At the DD-r2SCANH with spin-orbit coupling level, Ag₂GeS₃ (Cmc2₁, #36) shows a smallest vertical gap relative to the band gap E_g, both from DD-r2SCANH of 0.16 eV.